Simulation summary

## CuZn$_3$W$_4$O$_{16}$ [P2]
r2SCAN+U results
copper electric field gradient (V$_{zz}$): 26.7 ×10²¹ V/m²
EFG asymmetry (Cu): 0.10
Cu quadrupolar coupling constant C$_Q$ (absolute value): 142 MHz
maximum copper nuclear quadrupole resonance (NQR) frequency: 71.3 MHz

## Na$_2$Dy$_2$B$_2$TeO$_{10}$ [P2$_1$/c]
r2SCAN meta-GGA results
Te 5p orbital occupancy per atom: 1.3
occupied Te 5p band center relative to the valence band maximum: -5.47 eV
O 2p orbital occupancy per atom: 5.0
occupied O 2p band center relative to the valence band maximum: -2.29 eV

## Ra$_3$Ni$_2$H$_{12}$ [P$\bar{3}$m1]
r2SCAN meta-GGA results
cell volume per atom: 14 Å³/atom

## Na$_2$TlAg$_3$Br$_6$ [C2/m]
r2SCAN + spin-orbit coupling results
energy separation of the spin-split valence bands: 0.00 meV
spin-splitting coefficient α$_{VB}$: 0.00 eV Å
SOC-induced conduction-band spin splitting: 0.00 meV
CB spin-splitting coefficient α: 0.00 eV Å